Computed values

| Formula | Space group | Functional | Remark | Formation energy [eV atom⁻¹] |
|---|---|---|---|---|
| Ti8C2N3 | C2/m | PET-OMAD-S (machine-learned potential) | - | -1.4 |
| W2Pd3Pt3 | C222 | HSE | doubtful: it includes the strain energy of another functional's geometry | -0.2 |
| ZrGe5N8 | I-4 | GGA-PBEsol | - | -0.3 |
| MgScRhPt | F-43m | GGA-PBEsol | - | -0.9 |
| Zr2WCrMo2 | C2/m | LDA | doubtful: it includes the strain energy of another functional's geometry | -0.1 |
| FrAgSnF6 | P312 | r²SCAN | - | -2.5 |
| Mg4ZnNi3O8 | P-6m2 | r²SCAN | - | -2.0 |
| B19 WIr | - | vdW-DF-C09 | doubtful: it includes the strain energy of another functional's geometry | -0.3 |
| ordered Sr0.25Ca0.75Mg | P4/mmm | MACE-MPA-0 (machine-learned potential) | - | -0.1 |
| PdPtGe2S8 | C2/m | AM05 | doubtful: it includes the strain energy of another functional's geometry | -0.3 |
| At2Br | C2 | HSE06+D3(BJ) | doubtful: it includes the strain energy of another functional's geometry | -0.4 |
| FeNi3B2 | Fmm2 | optB86b-vdW | doubtful: it includes the strain energy of another functional's geometry | -0.3 |
| Ba2In | Pnma | GGA-PBEsol | - | -0.3 |
| Pb3Sn2S2Se3 | R3m | GGA-PBEsol | - | -0.5 |
| Zr3Rh2PdAl3 | P-62m | rev-vdW-DF2 | doubtful: it includes the strain energy of another functional's geometry | -0.9 |
| TaGa2Al | I4/mmm | HSE | doubtful: it includes the strain energy of another functional's geometry | -0.3 |
| AgVO3 | Im-3 | r²SCAN | - | -1.7 |
| MoWO6 | P-1 | rev-vdW-DF2 | - | -2.1 |
| CaLa2O2 | I4/mmm | MACE-MPA-0 (machine-learned potential) | doubtful: it relaxed to a cell whose proportions differ from the given one's by over 8% | -2.3 |
| Pd2AsTe | P-6m2 | r2SCAN+SOC | - | -0.3 |
| ordered TiPtGe0.5Si0.5 | R3m | HSE | - | -1.1 |
| InSbTe4 | C2/m | HSE | doubtful: it includes the strain energy of another functional's geometry | -0.1 |
| Sc2Au3In | P-3m1 | HSE | doubtful: it includes the strain energy of another functional's geometry | -0.8 |
| Al3Ga2N3As2 | C2 | LDA | doubtful: it includes the strain energy of another functional's geometry | -0.7 |